{"compound": "a 3-atom W cluster on bare β-Si3N4(0001)", "system": "lowest form found, unreacted with the surface", "method": "r2SCAN+rVV10", "remark": "this method missed its lab check; an atom lies within the surface; rests on an intact structure that is metastable against reacting with the surface; the surface is metastable, as it has a lower form", "ΔE for detaching one adatom to infinite separation on the surface [eV]": 0.39}
{"compound": "supported Pd cluster of 4 atoms on α-SiO2(101) (cristobalite) with 4.9 single SiOH/nm²", "system": "putative global minimum, unreacted with the surface", "method": "rev-vdW-DF2", "remark": "the same calculation in r2SCAN+rVV10 missed its lab check; may include a change of the surface itself; rests on an intact structure that is metastable against reacting with the surface", "ΔE for detaching one adatom to infinite separation on the surface [eV]": 1.63}
{"compound": "titanium cluster (n = 4) on a monolayer WSe2 support", "system": "putative global minimum, unreacted with the surface", "method": "DFT (PBEsol)", "remark": "the same calculation in r2SCAN+rVV10 missed its lab check; rests on an intact structure that is metastable against reacting with the surface", "ΔE for detaching one adatom to infinite separation on the surface [eV]": 1.55}
{"compound": "adsorbed rhodium cluster of 6 atoms on clean TiC(100)", "system": "putative global minimum, unreacted with the surface", "method": "DFT (PBEsol)", "remark": "the same calculation in r2SCAN+rVV10 missed its lab check; a larger cell may hold a lower, longer shape; rests on an intact structure that is metastable against reacting with the surface", "ΔE for detaching one adatom to infinite separation on the surface [eV]": 1.41, "splitting energy into 4-atom + 2-atom adsorbed clusters [eV]": 1.47, "splitting energy into 3-atom + 3-atom adsorbed clusters [eV]": 1.78}
{"compound": "4-atom W cluster on TiN(111) terminated by a complete O layer at the positions of the next N layer", "system": "putative global minimum, unreacted with the surface", "method": "RPBE", "remark": "the same calculation in r2SCAN+rVV10 missed its lab check; rests on an intact structure that is metastable against reacting with the surface; an idealized termination", "ΔE for detaching one adatom to infinite separation on the surface [eV]": 1.97, "splitting energy into 2-atom + 2-atom adsorbed clusters [eV]": 3.72}
{"compound": "adsorbed tungsten cluster of 6 atoms on clean GaN(10-10)", "system": "putative global minimum, unreacted with the surface", "method": "rev-vdW-DF2", "remark": "the same calculation in r2SCAN+rVV10 missed its lab check; a larger cell may hold a lower, longer shape; rests on an intact structure that is metastable against reacting with the surface", "ΔE for detaching one adatom to infinite separation on the surface [eV]": 2.27, "splitting energy into 4-atom + 2-atom adsorbed clusters [eV]": 3.14}
{"compound": "bismuth cluster (n = 6) on a monolayer MoS2 support", "system": "putative global minimum, unreacted with the surface", "method": "r2SCAN+rVV10", "remark": "this method missed its lab check; the program warned about an electronic state", "ΔE for detaching one adatom to infinite separation on the surface [eV]": 2.28}
{"compound": "Ag_6 supported on CH3-passivated Si(111), every top-layer Si atom capped by a single CH3", "system": "putative global minimum, unreacted with the surface", "method": "r2SCAN+rVV10", "remark": "this method missed its lab check; the program warned about an electronic state", "ΔE for detaching one adatom to infinite separation on the surface [eV]": 2.35}
{"compound": "Pt_3/(2×2)-O/Ru(0001) (θ_O = 0.25 ML, O at hcp sites)", "system": "putative global minimum, unreacted with the surface", "method": "r2SCAN+rVV10", "remark": "this method missed its lab check; rests on an intact structure that is metastable against reacting with the surface; the program warned about an electronic state; the slab's magnetism may be an artefact", "ΔE for detaching one adatom to infinite separation on the surface [eV]": 0.72}
{"compound": "a 4-atom Cu cluster on monolayer WS2", "system": "lowest form found, unreacted with the surface", "method": "r2SCAN+rVV10", "remark": "this method missed its lab check; the program warned about an electronic state", "ΔE for detaching one adatom to infinite separation on the surface [eV]": 1.49}
{"compound": "5-atom aluminum cluster supported on hydroxylated α-Al2O3(0001) bearing 15.3 bridging OH per square nanometre", "system": "putative global minimum, unreacted with the surface", "method": "DFT (PBEsol)", "remark": "the same calculation in r2SCAN+rVV10 missed its lab check; may include a change of the surface itself; rests on an intact structure that is metastable against reacting with the surface", "ΔE for detaching one adatom to infinite separation on the surface [eV]": 2.05}
{"compound": "adsorbed platinum cluster of 3 atoms on clean ZrN(100)", "system": "putative global minimum, unreacted with the surface", "method": "RPBE", "remark": "the same calculation in r2SCAN+rVV10 missed its lab check; the program warned about an electronic state", "ΔE for detaching one adatom to infinite separation on the surface [eV]": 0.60}
{"compound": "a 6-atom Mo cluster on bare CoSi2(111), ending in a Si-Co-Si trilayer", "system": "lowest form found, unreacted with the surface", "method": "r2SCAN+rVV10", "remark": "this method missed its lab check; a larger cell may hold a lower, longer shape; rests on an intact structure that is metastable against reacting with the surface; the flat form isn't level", "ΔE for detaching one adatom to infinite separation on the surface [eV]": -0.89}